We ran DFT (PBEsol) on a (100)-oriented surface of HfSbTe (Immm) (7.7-Å-thick slab) and found that its WF is 4.22 eV.
When a Cl_I center (site 1 of 2) in a sheet of ZrI2 (1 in every 24 substituted) is calculated with HISS, the EA is 3.68 eV.
We ran vdW-DF3-opt1 on a Ge_As center in KLi2As (R-3m) (1 in every 16 substituted) and found that its ΔE_sub is 2.20 eV.
We ran DFT (PBEsol) on FePtNi6 (P-6m2) and found that its volume per atom is 11.2 Å³ per atom.
When a V_C⁰ center (site 3 of 5) in Zr2Ta2WC5 (Cm) (30-atom cell, chemical potentials of the pure elements) is calculated with PET-MAD-S 1.6 (machine-learned potential), the energy of formation is 0.89 eV.
We ran hybrid DFT (HSE06) on the (100) surface of Cu2GeSe2Te (Imm2) (8.1 Å film) (remark: doubtful: this k-mesh is coarse for a metal) and found that its EA is 4.78 eV.
We ran vdW-DF3-opt1 on a (110)-oriented surface of Ru2PtNiAl4 (P4/mmm) (6.4-Å-thick slab) and found that its calculated VBM–CBM gap is 0.00 eV.
When a Cl_S center in Cu2ZnAsS4 (I-42m) (1 in every 16 substituted) is calculated with hybrid DFT (HSE06) (remark: doubtful: the cells may differ in a second way, such as a distortion that only some of them made, so their differences needn't come from the stated change), the average DOS within approximately ±0.4 eV of the Fermi level is 0.132 states/eV per atom.